Calculations on a missing O atom near the SiO2-on-4H-SiC interface on the polar faces (model 3) (0.7 Å into the amorphous SiO2 from interface 1, the Si face, (0001), of 4H-SiC against SiO2, total charge 0, reaction: among the atoms of Si-Si + H2, a step that breaks H-H and forms Si-H and Si-H) with RPBE (remark: one path at one site in one model; a more direct path may be much lower; not checked against measurements) yield a ΔE‡ (forward) of 1.43 eV and a back-reaction barrier, Eb,rev of 2.89 eV.